Calculated properties

| compound | space group | case | method | remark | substitution energy [eV] |
|---|---|---|---|---|---|
| rhombohedral Ga3Al3B2P8 | R3m, rhombohedral | N dopant on a P site (N_{P}) (site 1 of 8), 1 in 24 | r2SCAN+D3(BJ) | - | 0.2 |
| quadruple perovskite NaCu3V4O12 | - | Cd dopant on a Cu site (Cd_{Cu}), 1 in 6 | PBEsol | doubtful: the cells may differ in a second way, such as a distortion that only some of them made, so their differences needn't come from the stated change | -0.5 |
| Pt3In8Ga | Pm-3m | Ni substituting for Pt, 1 in 6 | HSE06 | - | 1.4 |
| tetragonal MnFeCo2Ni4 | P4mm, tetragonal | Au dopant on a Ni site (Au_{Ni}) (next to 4 Co, 4 Fe and 4 Ni), 1 in 16 | OFR2 | doubtful: it includes the strain energy of another functional's geometry | 0.7 |
| trigonal Ge6SSe3Te2 | P3m1, trigonal | Bi dopant on a Te site (Bi_{Te}) (site 2 of 2), 1 in 6 | r²SCAN | - | 1.0 |
| tetragonal In10Sn4Bi | I4/m, tetragonal | Ag dopant on an In site (Ag_{In}) (8-fold site), 1 in 20 | PBEsol | - | 0.2 |
| trigonal Cd7ZnSe5Te3 | P3m1, trigonal | Br dopant on a Se site (Br_{Se}) (site 3 of 5), 1 in 15 | r2SCAN+rVV10 | - | 0.6 |
| monoclinic Na3InP2O8 | C2/m, monoclinic | Se dopant on an O site (Se_{O}) (site 3 of 3), 1 in 24 | MACE-MPA-0+D3(BJ) (machine-learned potential) | - | 4.2 |